First-principles data

* Sr3Al2Ge4 [C2/m], (110) facet, 11.8 Å film: r2SCAN+D3(BJ) calculated band gap 0.00 eV